First-principles data

| Formula | Space group | Case | Functional | Result | measured |
|---|---|---|---|---|---|
| perovskite sodium metaantimonate | - | temperature: 300, mass of: Na, mass: 87.6 | Boltzmann equation in r2SCAN, with Na's mass set to 87.6 | share of the lattice thermal conductivity that is tunnelling between modes at 300 K by the Boltzmann equation in r2SCAN, with one element's mass changed 5.95 %; share of the heat-carrying phonons' scattering that is by four-phonon collisions at 300 K by the Boltzmann equation in r2SCAN, with one element's mass changed 10.8 %; free path beyond which half of the heat is carried at 300 K by the Boltzmann equation in r2SCAN, with one element's mass changed 35.3 nm; lattice thermal conductivity along a at 300 K by the Boltzmann equation in r2SCAN, with one element's mass changed 7.43 W/(m K); lattice thermal conductivity along b at 300 K by the Boltzmann equation in r2SCAN, with one element's mass changed 6.55 W/(m K); lattice thermal conductivity along c at 300 K by the Boltzmann equation in r2SCAN, with one element's mass changed 6.80 W/(m K) | - |
| Sb3TeSe2 | P-3m1 | - | r2SCAN+D4 | energy of formation -0.19 eV/atom | - |
| Ti4Rh3 | R-3 | (10-10) surface | r²SCAN | surface energy 2.00 J/m2 | - |
| barium manganese oxide (Ba2MnO4) | I4/mmm | - | r2SCAN+DMFT at 600 K with no U on the anions, paramagnetic, at long wavelengths | long-wave refractive index by DMFT 2.41 | - |
| praseodymium neodymium selenide (Pr2Nd3Se6) | C2/m | - | r²SCAN | contrast of the reflectance between polarisations at 633 nm 4 points | - |
| BiSb3Te6 | Pm | - | r2SCAN+rVV10 | energy of formation -0.17 eV/atom | - |
| indium selenide (In2Se5) | C2/m | - | r2SCAN with independent particles and HSE06's gap | spread of the onset of absorption between polarisations 0.36 eV; electronic permittivity by independent particles 10.57; limiting solar efficiency of a film 500 nm thick 19.5 %; absorption coefficient at 589 nm 2.97 per μm | - |
| scandium indium sulfide (ScIn3S6) | I41/amd | - | a fit to the RPA's screening (on r2SCAN's bands) | inverse range of the screening 1.24 Å⁻¹ | - |
| Ti4Ir3 | P-1 | - | r²SCAN | energy of formation -0.86 eV/atom | - |
| nickel palladium germanide (Ni7PdGe8) | P-1 | (100) surface plane, ISPIN = 1 | r²SCAN | surface energy 1.39 J/m2 | - |
| iron aluminum silicide (Fe3Al2Si4) | Cmcm | (131) surface plane, ISPIN = 1 | r²SCAN | work function 4.40 eV | - |
| ZrFe4Al | F-43m | - | r2SCAN, from the optical spectrum | plasma energy of the free electrons 3.24 eV | - |
| barium aluminum arsenide (Ba3AlAs3) | Cmce | - | PBEsol, with the gap widened to HSE06's | electronic permittivity with the gap widened to HSE06's 8.5; static permittivity with the gap widened to HSE06's 22.2 | - |
| palladium antimonide (Pd7Sb) | Fm-3m | - | r²SCAN | bulk modulus 175 GPa | - |
| monoclinic lanthanum orthotantalate | - | - | HSE | net moment 0.00 μB/atom | - |
| manganous ferrite (MnFe2O4) | Imma | - | r2SCAN+U | largest atomic moment 4.09 μB; magnetisation 0.76 T; lead of parallel spins over the best other order -282 meV per magnetic atom | MnFe2O4 (spinel, Fd-3m): ordered moment 4.6 μB (powder, for Mn, 4.2 K, mean over tetrahedral A site, about 81% Mn, rest Fe, neutron diffraction), saturation magnetisation 0.515 T (290 K) |